r2SCAN+rVV10 gives a loss peak (mostly the Si-H stretch of SiH bonded to three Si) in the infrared difference spectrum (after less before, reacting groups only, field normal to the surface, 20 cm-1 line width) of the step Si-H* + Hf(NEt2)4 → Si-Hf(NEt2)3* + HNEt2 on H-passivated Si(100)-2×1 surface made up of H–Si–Si–H dimers (cell area 1.2 nm²) (remark: the product may have lower forms) a harmonic vibrational frequency of 2160 cm⁻¹. r2SCAN+rVV10 gives the band of the antisymmetric deformation of CH3 bonded to C (4 modes per cell) at the reacting site after the step ZnEt* → Zn* + Et* (earlier: ZnEt2 dissociates at its bond to Et) on pristine Ru(0001) (cell area 1.0 nm²) (remark: such values missed their lab check in r2SCAN+rVV10; the product may have lower forms) a mean harmonic wavenumber weighted by IR intensity of 1464 cm⁻¹ and a harmonic wavenumber ν̃ of the deuterated analogue (D instead of H) of 1053 cm⁻¹. r2SCAN+rVV10 gives the band of the Hf-N stretch of N bonded to two C and Hf (mixed with the skeletal bend at N bonded to two C and Hf; one mode per cell) at the reacting site after the step N-Hf(NH2)(NMe2)2* + NH3 → N-Hf(NH2)2(NMe2)* + HNMe2 (earlier: Hf(NMe2)4 binds at N-H and loses NMe2 as HNMe2, then NH3 replaces the grafted group's NMe2 with NH2, releasing HNMe2) on β-phase Si3N4 (0001) surface with areal densities of 6.0 NH2/nm² and 6.0 NH/nm² (cell area 1.5 nm²) (remark: such values missed their lab check in r2SCAN+rVV10; the product may have lower forms; less sure, as it couples to atoms that were held) a harmonic vibrational frequency of 523 cm⁻¹ and a harmonic wavenumber ν̃ of the deuterated analogue (D instead of H) of 460 cm⁻¹. r2SCAN+rVV10 predicts that the band of the bend of OH bonded to Si (mixed with the motion of the slab's own bonds; Si-O stretch of OH bonded to Si; the 2nd highest in wavenumber of 3 such; one mode per cell) at the reacting site before the step O-H* + Hf(NEtMe)4 → O-Hf(NEtMe)3* + HNEtMe on amorphous SiO2 with 4.1 OH per nm² (1.5 nm² cell) (remark: such values missed their lab check in r2SCAN+rVV10; one small patch, and a learned potential made the glass; less sure, as it couples to atoms that were held) has a harmonic vibrational frequency of 870 cm⁻¹. rev-vdW-DF2 predicts that the band of the bend of CH bonded to two C and Ir (mixed with the bend of CH bonded to two C and Pt; the 2nd highest in wavenumber of 6 such; one mode per cell) at the reacting site after the step Pt(MeCp)Me3 → Pt(MeCp)Me2* + Me* on pristine Ir(111) (cell area 1.0 nm²) (remark: such values missed their lab check in r2SCAN+rVV10; other bonds also changed, which the equation doesn't show; the product may have lower forms) has a harmonic vibrational frequency of 1197 cm⁻¹. PBEsol gives the band of the Si-O stretch of O bonded to two Al and Si (one mode per cell) at the reacting site after the step O-H* + SiPh(OMe)3 → O-SiPh(OMe)2* + MeOH on hydroxylated α-Al2O3(0001) with a bridging OH density of 15.3 nm⁻² (cell area 1.4 nm²) (remark: such values missed their lab check in r2SCAN+rVV10; the product may have lower forms) a harmonic vibrational frequency of 952 cm⁻¹. r2SCAN+rVV10 predicts that the band of the symmetric C-H stretch of CH3 bonded to In (2 modes per cell) at the reacting site after the step O-H* + InMe3 → O-InMe2* + CH4 on hydroxylated monoclinic HfO2(-111) with terminal and bridging OH densities of 2.3 and 2.3 nm⁻² respectively (cell area 1.3 nm²) (remark: such values missed their lab check in r2SCAN+rVV10; noisy force constants; the product may have lower forms) has a mean harmonic wavenumber weighted by IR intensity of 3016 cm⁻¹, an anharmonic vibrational frequency in the Morse approximation of 2888 cm⁻¹ and a harmonic wavenumber ν̃ of the deuterated analogue (D instead of H) of 2163 cm⁻¹. r²SCAN predicts that the Al–vacancy complex (Al_{Ga}–V_{Ga}) in wurtzite GaN (No. 186) (charge -3, C1 symmetry, local vibrational mode: the 2nd highest of 5 found about its light atoms, mostly of atoms other than the defect's Al) (remark: may lie within the host's longitudinal optical band) has a harmonic frequency of 768 cm⁻¹ and a harmonic wavenumber after ¹⁴N → ¹⁵N isotope substitution at an N site 1.79 Å from the defect Al atom of 752 cm⁻¹. r²SCAN predicts that P on Si's site next to interstitial N in 4H-SiC (P63mc) (4H polytype, charge +1, C1 symmetry, local vibrational mode: the highest of 4, mainly a stretch of C-N) has a harmonic frequency of 1366 cm⁻¹, a ν̃_harm (¹⁴N → ¹⁵N at the defect's N) of 1344 cm⁻¹ and a harmonic LVM frequency ω with ¹³C instead of ¹²C at one C neighbor 1.36 Å from the defect N atom of 1338 cm⁻¹. PBEsol predicts that the band of the Al-O stretch of OH bonded to Al and Zn (mixed with the Al-O stretch of OH bonded to Al and In; one mode per cell) at the reacting site after the step O-AlCl2* + H2O → O-AlCl(OH)* + HCl (earlier: AlCl3 monomer binds at O-H and loses Cl as HCl) on amorphous InGaZnO4 surface carrying 6.9 × 10¹⁴ OH/cm² (cell area 1.2 nm²) (remark: such values missed their lab check in r2SCAN+rVV10; one small patch, and a learned potential made the glass; the product may have lower forms) has a harmonic vibrational frequency of 661 cm⁻¹. RPBE at r2SCAN's lattice gives the B–N complex (B_{Al}–N_{i}) in 2H-AlN (charge +3, Cs symmetry, local vibrational mode: the 2nd highest of 5) (remark: the structure may be metastable in r2SCAN) a harmonic frequency of 1194 cm⁻¹.